Ga2Ni2Sr, (101)-oriented slab, about 12 Å thick (on the ordered crystal's own axes), with Al for the outermost Ga by HSE06 => electron work function 4.1 eV
YZr5N6 (C2/m), (010) surface, 4.9 Å film by r2SCAN+SOC => electron work function 3.0 eV
AgP2VS6, ultrathin sheet by GGA-PBEsol (remark: not the ground state) => electron work function 5.5 eV
IrCo (I41/amd), (001) surface, 5.6 Å film by HSE06 (remark: doubtful) => electron work function 5.0 eV
Ga4Sc2La(010) surface (Immm), 8.3 Å film by vdW-DF-C09 => electron work function 2.9 eV
Mg2Y3Sc (P4/mmm), (101) surface, 10.4 Å film by GGA-PBEsol => electron work function 3.3 eV
TaNi2S3 (P21/m), sheet, 2 layers by MS-PBEl => electron work function 5.2 eV
PtMg4Si2(11-20) surface (R-3m), 4.4 Å film by r2SCAN+SOC => electron work function 3.6 eV
CoScC2, (100)-oriented slab, about 12 Å thick by r²SCAN => electron work function 3.9 eV
CuGeSiP3, (010) film, about 8 Å thick (on the ordered crystal's own axes), with Sb for the outermost P by LDA => electron work function 4.9 eV
Zn3Ni2Pd, (110)-oriented slab, about 8 Å thick, with Mn for the outermost Ni by GGA-PBEsol => electron work function 4.7 eV
Al2Ga2Rh3(0001) surface (R-3m), 13.5 Å film by r2SCAN+SOC => electron work function 4.8 eV
TiRhCu2 (I4/mmm), (100) surface, 7.1 Å film by r²SCAN => electron work function 4.4 eV
Ni2Co3Si5(110) surface (P4/mmm), 5.9 Å film by LDA => electron work function 5.1 eV
W5Ta3(110) surface (P4/mmm), 11.3 Å film by HSE06 => electron work function 4.9 eV
VHfS2TeSe, ultrathin sheet by r²SCAN => electron work function 5.6 eV
Pd3Fe(100) surface (I4/mmm), 3.8 Å film by r²SCAN => electron work function 4.6 eV
Li2HOCl (P4mm), ultrathin sheet, 5 layers by rVV10 (remark: doubtful) => electron work function 8.5 eV
InTa4(100) surface (C2/m), 20.3 Å film by r²SCAN => electron work function 4.3 eV
Pt3Sn4 (C2/m), (001) surface, 10.8 Å film by MS-PBEl => electron work function 4.5 eV
SnCdSe2 (P4/mmm), (110) surface, 11.6 Å film by r²SCAN => electron work function 4.2 eV
In4AgMg5(110) surface (P4/mmm), 9.2 Å film by GGA-PBEsol => electron work function 4.0 eV
Sr2GeAsSb(010) surface (P-1), 14.0 Å film by r²SCAN => electron work function 3.3 eV
Au2RhBa5(010) surface (Pbam), 13.4 Å film by MS0 (remark: doubtful: the cells may differ in a second way, such as a distortion that only some of them made, so their differences needn't come from the stated change) => electron work function 2.3 eV